First-principles data

| crystal | symmetry | system | method | remark | substitution energy E_sub [eV] |
|---|---|---|---|---|---|
| In3Ga2AlP6 | P3m1 | Si substituting for Ga (site 1 of 2), 1 in 6 | GGA-PBE | doubtful | 1.23 |
| ZnHgSTe | Pmm2, #25 | Sb replacing Te, 1 in every 8 substituted | MACE-MPA-0+D3(BJ) (machine-learned potential) | - | 0.79 |
| Si₃C | Imm2, #44 | B replacing Si (site 3 of 3), 1 in every 24 substituted | GGA-PBEsol | - | 0.82 |
| B2 ruthenium monosilicide | - | Ga replacing Si, 1 in every 16 substituted | GGA-PBEsol | - | 0.34 |
| PdNiGeSi | Pmn21 | Ga substituting for Ge, 1 in 8 | GGA-PBE | doubtful: it includes the strain energy of another functional's geometry | -0.39 |
| PtCuAl4 | I422 | Si substituting for Al, 1 in 16 | GGA-PBEsol | - | 0.31 |
| TeSe₅ | C2, #5 | P replacing Te, 1 in every 6, with +1.5% equibiaxial strain parallel to (010) in the ordered crystal's frame | TPSS | doubtful: it includes the strain energy of another functional's geometry | 0.57 |
| SnGe₂Si₃N₈ | Pm, #6 | Al replacing Ge (site 1 of 2), 1 in every 4 substituted | GGA-PBE | doubtful: it includes the strain energy of another functional's geometry | -1.62 |
| zinc-blende scandium(III) nitride | F4̄3m, #216 | Cd replacing Sc, 1 in every 16 substituted | GGA-PBE | doubtful: it includes the strain energy of another functional's geometry | 5.58 |
| Cs₂SnBrI₅ | I4mm, #107 | Nb replacing Sn, 1 in every 4 substituted | MACE-MPA-0+D3(BJ) (machine-learned potential) | - | -0.52 |
| Ti₂CN | P4/mmm, #123 | Sn replacing Ti (next to 2 C and 4 N), 1 in every 16 substituted | GGA-PBEsol | doubtful: it includes the strain energy of another functional's geometry | 6.60 |
| Hg₃Zn₃S₄Se₂ | P3m1, #156 | Cl replacing Se (next to 4 Hg), 1 in every 6 substituted | GGA-PBEsol | - | -0.15 |
| TiZrCN | P4mm, #99 | B replacing C (next to 5 Ti and 1 Zr), 1 in every 8 substituted | r²SCAN | - | 0.90 |
| In₂SeS | - | Sb replacing Se in a sheet, 1 in every 8 substituted | WC | doubtful: it includes the strain energy of another functional's geometry | 2.21 |
| Mg6CdZnO8 | P4/mmm | As substituting for O (next to 6 Mg), 1 in 16 | PBE+D3(BJ) | doubtful: it includes the strain energy of another functional's geometry | 8.76 |
| cadmium zinc telluride CdZnTe₂ | P3m1, #156 | Cu replacing Cd (site 3 of 3), 1 in every 9 substituted | PET-OMAD-S (machine-learned potential) | - | 0.88 |
| Hf2ZrCN2 | P3m1 | Ti substituting for Hf (next to 3 C and 3 N), 1 in 8 | r2SCAN+SOC | doubtful: it includes the strain energy of another functional's geometry | 0.27 |
| zirconium titanate | Pmc2₁, #26 | P replacing O (next to 1 Ti and 2 Zr), 1 in every 16 substituted | r²SCAN | - | 6.44 |
| InAlN2 | R3m | Sn substituting for In, 1 in 7 | revTPSS | doubtful: it includes the strain energy of another functional's geometry | 0.51 |
| barium platinum phosphide BaPtP | P2₁3, #198 | Se replacing P, 1 in every 16 substituted | PBE+rVV10L | doubtful: it includes the strain energy of another functional's geometry | 0.12 |
| Li₂ZrTeO₆ | R3, #146 | Nb replacing Te, 1 in every 4 substituted | revPBE | doubtful: it includes the strain energy of another functional's geometry | -3.95 |
| copper silver tantalum selenide Cu₂AgTaSe₄ | P4̄2m, #111 | Mo replacing Ta, 1 in every 4 substituted | DFT-LDA | doubtful: it includes the strain energy of another functional's geometry | 2.08 |
| titanium tantalum silicide TiTaSi₂ | P6̄m2, #187 | Hf replacing Ta, 1 in every 9 substituted | GGA-PBEsol | - | -0.10 |
| cesium mercury sulfide Cs₂HgS₂ | P2₁/c, #14 | Ag replacing Hg, 1 in every 6 substituted | PET-OMat-S (machine-learned potential) | - | 0.93 |